DFT results

DFT (r2SCAN) run on CdSc2S4 (Fd-3m), temperature: 300, carriers: electrons, doping: 19 finished: mobility of electrons at 300 K by AMSET along the second-best axis = 114 cm²/(V s), share of polar phonons in the pure crystal's scattering of electrons at 300 K = 100 %, rate at which polar phonons scatter electrons in the pure crystal at 300 K = 46.9 per ps, mobility with 10¹⁹ electrons per cm³ at 300 K by AMSET = 131 cm²/(V s), conductivity with 10¹⁹ electrons per cm³ at 300 K by AMSET = 209 S/cm, peak figure of merit with electrons at 300 K for an assumed lattice = 0.13